First-principles data

r2SCAN, against HSE06's band edges predicts that O vacancy in MgSiO3 (space group Pbcn) has a O vacancy's donor level below the conduction-band bottom of 3.13 eV and a defect's deepest level, from the nearer band edge of 3.13 eV.

r2SCAN, against HSE06's band edges gives a vacancy on the O sublattice in zircon-type ScPO₄ (space group I4₁/amd, tetragonal) a O vacancy's donor level below the conduction-band bottom of 3.92 eV and a defect's deepest level, from the nearer band edge of 2.78 eV.

r2SCAN, against HSE06's band edges predicts that a vacancy on the O sublattice in scheelite-type ScVO₄ (space group I4₁/a, tetragonal) has a O vacancy's donor level below the conduction-band bottom of 0.31 eV and a defect's deepest level, from the nearer band edge of 1.08 eV.

r2SCAN, against HSE06's band edges predicts that O vacancy in Rb5NdO4 (space group Pbca) (remark: 4f levels left out) has a O vacancy's donor level below the conduction-band bottom of 0.69 eV and a defect's deepest level, from the nearer band edge of 0.82 eV.

r2SCAN, against HSE06's band edges gives O vacancy in La3SnO6 (space group R-3) a O vacancy's donor level below the conduction-band bottom of 1.61 eV, a defect's deepest level, from the nearer band edge of 1.64 eV and a defect's acceptor level, above the valence-band top of 2.01 eV.

r2SCAN, against HSE06's band edges predicts that a vacancy on the O sublattice in perovskite LaTmO₃ (remark: 4f levels left out) has a O vacancy's donor level below the conduction-band bottom of 2.13 eV, a defect's deepest level, from the nearer band edge of 3.20 eV and a defect's acceptor level, above the valence-band top of 5.52 eV.

r2SCAN, against HSE06's band edges predicts that a vacancy on the O sublattice in Sc₃RhO₆ (space group R-3, rhombohedral) has a O vacancy's donor level below the conduction-band bottom of 2.49 eV and a defect's deepest level, from the nearer band edge of 1.37 eV.

r2SCAN, against HSE06's band edges predicts that a vacancy on the O sublattice in spinel Mg₂GeO₄ has a O vacancy's donor level below the conduction-band bottom of 2.63 eV and a defect's deepest level, from the nearer band edge of 2.59 eV.